{"compound": "Cs4CuKO2S", "space_group": "P4/mmm", "method": "HSE06", "computed band gap [eV]": 2.2}
{"compound": "Br3CsPb", "space_group": "R-3c", "method": "ωB97X", "computed band gap [eV]": 6.7}